Computed values

perovskite BaZrO3:N,F (1 N_O + 1 F_O per 8 f.u.), lowest-energy ordering among those sampled, stress-free, SG Pmm2, pseudocubic lattice parameters ordered a ≤ b ≤ c by PBEsol on r2SCAN+rVV10 geometries (remark: not checked against measurements; its symmetry isn't settled) => mean Z*aa(O) -3.02 e, average Born effective charge of O along the b axis -3.03 e, ⟨Z*cc⟩ of O -2.74 e, mean Z*aa(N) -2.12 e, average Born effective charge of N along the b axis -2.12 e, ⟨Z*cc⟩ of N -5.58 e
amorphous In-Ga-Zn-O (In:Ga:Zn = 3:1:1), O atom (bonded to 3 In and 1 Zn at 2.09 to 2.30 Å), defect-free, melt-quenched sample 7 by r²SCAN (remark: such values missed their lab check; a learned potential made the glass) => ¹⁷O quadrupolar coupling constant C_Q -2.35 MHz, EFG tensor asymmetry 0.33
[Cr(H2PO4)(H2O)5]²⁺ + H2PO4⁻ = [Cr(H2PO4)2(H2O)4]⁺ + H2O (aqueous), ligand, in any protonation state: phosphate by ωB97M-V/C-PCM//B3LYP-D4 with no outer waters (remark: the same calculation in ωB97M-V/SMD missed its lab check) => log10 of the complex formation constant at 25 °C 18.0
bare α-Al2O3(0001), surface O atom (bonded to 2 Al, and to Si of the adsorbate; 0.3 Å above the adsorbate-free surface's top heavy atom) beside intact adsorbed SiH3Cl, coverage 0.73 per nm² by r2SCAN+rVV10 (remark: partly dissociated, with a bond stretched by over 18%; at best metastable, as a reacted form is lower; a bond of the surface opens) => shortest O-Al bond distance 1.84 angstrom, d_max(O–Al) 1.98 angstrom, interatomic distance of the O-Si bond (substrate to adsorbate) 1.69 angstrom
bare bixbyite In2O3(111), etch step Br2(g) → Br (on 1 O) + Br (on 2 In) (Br2 breaking its Br-Br bond), 1.78 nm² cell by r2SCAN+rVV10 (remark: not checked against measurements) => E_ads = E(surface + reactant) − E(surface) − E(reactant) -0.88 eV, reaction energy from separated reactants to product -1.57 eV
wurtzite GaN (space group No. 186), Be-B pair (Be(Ga)–B(Ga)), net spin moment: 1 μB for charge 0, 0 μB for charge -1 by r²SCAN (remark: the pair isn't bound at some charges; this method missed its lab check) => transition level ε(0/-) measured from the VBM 0.41 eV, transition level ε(0/-) measured down from the CBM 1.95 eV
orthorhombic N5Ta3, substitutional Pb impurity at the Ta site (Pb(Ta)), Wyckoff position 8f, coordinated by 6 N at 2.09 Å on average by DD-RSH-CAM (remark: spin-orbit coupling matters here, and is left out; a charge may not be stable; this method missed its lab check) => transition level ε(-/3-) measured from the VBM 2.25 eV, transition level ε(-/3-) measured down from the CBM 0.06 eV
Pt(MeCp)Me3 adsorbed on bare rutile TiO2(110), undissociated, 0.87 molecules/nm² by ωB97M-V//r2SCAN+rVV10 (remark: not checked against measurements; depends on the slab's thickness) => E_slab+ads − E_slab − E_ads,free -1.24 eV